Calculated properties

[r2SCAN] Ta₂IrO₆ (#164): elastic tensor component C33 = 390.2 GPa, elastic tensor component C44 = 101.0 GPa, Poisson's ratio (Voigt–Reuss–Hill average) = 0.343, longitudinal sound speed in the polycrystalline material = 5.926 km/s, S-wave velocity of the polycrystalline material = 2.900 km/s, Debye temperature (elastic) = 444.4 K
[Hartree-Fock] silver bifluoride (#194): elastic tensor component C33 = 53.44 GPa, elastic tensor component C44 = 4.38 GPa, Poisson's ratio (Voigt–Reuss–Hill average) = 0.394, longitudinal sound speed in the polycrystalline material = 3.085 km/s, S-wave velocity of the polycrystalline material = 1.290 km/s, Debye temperature (elastic) = 173.0 K
[r2SCAN] LaRhGa₄Si₂ (#123): elastic tensor component C33 = 150.1 GPa, elastic tensor component C44 = 52.64 GPa, Poisson's ratio (Voigt–Reuss–Hill average) = 0.335, longitudinal sound speed in the polycrystalline material = 4.781 km/s, S-wave velocity of the polycrystalline material = 2.380 km/s, Debye temperature (elastic) = 301.7 K
[PBEsol] Sc₄Ag₂PdAl (#166): elastic tensor component C33 = 175.6 GPa, elastic tensor component C44 = 33.22 GPa, Poisson's ratio (Voigt–Reuss–Hill average) = 0.335, longitudinal sound speed in the polycrystalline material = 4.960 km/s, S-wave velocity of the polycrystalline material = 2.472 km/s, Debye temperature (elastic) = 310.6 K
[r2SCAN] MgTaPd₆ (#123): elastic tensor component C33 = 224.7 GPa, elastic tensor component C44 = 102.5 GPa, Poisson's ratio (Voigt–Reuss–Hill average) = 0.310, longitudinal sound speed in the polycrystalline material = 4.874 km/s, S-wave velocity of the polycrystalline material = 2.557 km/s, Debye temperature (elastic) = 343.8 K
[rev-vdW-DF2] Ag₂ZrCl₆ (#148): elastic tensor component C33 = 33.81 GPa, elastic tensor component C44 = 7.18 GPa, Poisson's ratio (Voigt–Reuss–Hill average) = 0.363, longitudinal sound speed in the polycrystalline material = 2.841 km/s, S-wave velocity of the polycrystalline material = 1.319 km/s, Debye temperature (elastic) = 152.9 K
[r2SCAN] CuAl₈ (#139): elastic tensor component C33 = 167.6 GPa, elastic tensor component C44 = 56.09 GPa, Poisson's ratio (Voigt–Reuss–Hill average) = 0.272, longitudinal sound speed in the polycrystalline material = 7.115 km/s, S-wave velocity of the polycrystalline material = 3.984 km/s, Debye temperature (elastic) = 531.1 K
[HSE06] Rb₂CaMgSb₂ (#115): elastic tensor component C33 = 30.21 GPa, elastic tensor component C44 = 8.74 GPa, Poisson's ratio (Voigt–Reuss–Hill average) = 0.254, longitudinal sound speed in the polycrystalline material = 3.222 km/s, S-wave velocity of the polycrystalline material = 1.851 km/s, Debye temperature (elastic) = 182.8 K
[HISS] Nb₂RuAl₃ (#194): elastic tensor component C33 = 323.3 GPa, elastic tensor component C44 = 128.4 GPa, Poisson's ratio (Voigt–Reuss–Hill average) = 0.270, longitudinal sound speed in the polycrystalline material = 7.028 km/s, S-wave velocity of the polycrystalline material = 3.945 km/s, Debye temperature (elastic) = 528.0 K
[SG4] RbInBiH (#156), on the lattice of RbGaBiH: elastic tensor component C33 = 27.97 GPa, elastic tensor component C44 = 17.46 GPa, Poisson's ratio (Voigt–Reuss–Hill average) = 0.308, longitudinal sound speed in the polycrystalline material = 2.817 km/s, S-wave velocity of the polycrystalline material = 1.484 km/s, Debye temperature (elastic) = 164.4 K
[r2SCAN] Mg₂YSbO₆ (#146): elastic tensor component C33 = 236.6 GPa, elastic tensor component C44 = 88.73 GPa, Poisson's ratio (Voigt–Reuss–Hill average) = 0.267, longitudinal sound speed in the polycrystalline material = 7.226 km/s, S-wave velocity of the polycrystalline material = 4.073 km/s, Debye temperature (elastic) = 595.2 K
[HSE06] Nb₃MoAl₂C₂ (#156): elastic tensor component C33 = 311.6 GPa, elastic tensor component C44 = 159.2 GPa, Poisson's ratio (Voigt–Reuss–Hill average) = 0.233, longitudinal sound speed in the polycrystalline material = 7.379 km/s, S-wave velocity of the polycrystalline material = 4.355 km/s, Debye temperature (elastic) = 595.5 K
[r2SCAN] NbRu5RhAl5 (I-4m2): elastic tensor component C33 = 393.6 GPa, elastic tensor component C44 = 117.4 GPa, Poisson's ratio (Voigt–Reuss–Hill average) = 0.272, longitudinal sound speed in the polycrystalline material = 6.787 km/s, S-wave velocity of the polycrystalline material = 3.799 km/s, Debye temperature (elastic) = 526.5 K
[r2SCAN] Ca₃Cu₂Cd₂P₄ (#164), on the lattice of Ca3Cu2Zn2P4: elastic tensor component C33 = 127.1 GPa, elastic tensor component C44 = 53.52 GPa, Poisson's ratio (Voigt–Reuss–Hill average) = 0.258, longitudinal sound speed in the polycrystalline material = 5.975 km/s, S-wave velocity of the polycrystalline material = 3.415 km/s, Debye temperature (elastic) = 425.9 K
[PBEsol] Pb₂Ge₃C (#156): elastic tensor component C33 = 102.3 GPa, elastic tensor component C44 = 20.58 GPa, Poisson's ratio (Voigt–Reuss–Hill average) = 0.305, longitudinal sound speed in the polycrystalline material = 3.467 km/s, S-wave velocity of the polycrystalline material = 1.836 km/s, Debye temperature (elastic) = 211.4 K
[HSE06+D3(BJ)] CaRuAs (#129): elastic tensor component C33 = 124.0 GPa, elastic tensor component C44 = 39.25 GPa, Poisson's ratio (Voigt–Reuss–Hill average) = 0.269